DFT results

Q: What does optB88-vdW give for the (001) surface of MoGeSi (Cmcm) (11.6 Å film)?
A: The electron work function is 4.2 eV.

Q: What does r²SCAN give for Si on the B site (SiB) in Al<sub>3</sub>BN<sub>4</sub> (Cmc2<sub>1</sub>) (1 of 8 replaced) (remark: doubtful: the cell isn't fully relaxed)?
A: The substitutional energy is 1.1 eV.

Task: estimate the r²SCAN result for the (010) surface of SnGeSeTe (R3m) (8.4 Å film) (remark: doubtful: it includes the strain energy of another functional's geometry).
Answer: E<sub>surf</sub> 0.2 J/m^2

Q: What does PET-MAD-S 1.6 (machine-learned potential) give for CdPtHf<sub>4</sub> (C2/m)?
A: The average volume per atom is 20 Å³ per atom.